According to r2SCAN, the (100) Cs₂ReFBr₅ surface [I4mm] (t_film = 7.5 Å) (remark: not the ground state) has a net moment of 0.33 μB/atom.
According to rVV10, antimony substituting for selenium (6-fold site) in Ge₂Se₃ [R-3m] (substituted fraction x = 1/21) has a substitution energy of 0.61 eV.
According to PBEsol+DMFT, the (11-20) Cr₂ZnC surface [R-3m] (t_film = 5.6 Å) has a largest lasting moment of a d shell in the paramagnet of 3.383 μB and a largest instantaneous moment of a d shell of 3.638 μB.
At the PBE0 level, W substituting for Mo in TiVMo2O10 [P4] (1 in 4) (remark: doubtful) shows a calculated widest gap near the Fermi level of 3.491 eV.
At the HSE06+D3(BJ) level, a neutral Sn vacancy (site 2 of 2) in ZrSn4Se10 [P-3m1] (45-atom cell) (remark: doubtful: the cell's symmetry or starting geometry may have kept it from a lower structure) shows a calculated gap between filled and empty levels of 0.000 eV, a net spin moment of the cell of 0.500 μB and a largest spin moment on one atom of 0.131 μB.
At the HSEsol level, Au₄Ag₄GaSn [C2] shows a volume of 17.3 Å³/atom.
According to HSE06, the (001) Hf₂CrN₃ surface [Immm] (t_film = 18.4 Å) (remark: doubtful: it includes the strain energy of another functional's geometry) has a surface energy of 2.84 J/m2.
According to PBEsol, the (10-10) surface of Zn6Se5Te [P31m] (6.0 Å film) has a surface energy of 0.38 J/m2.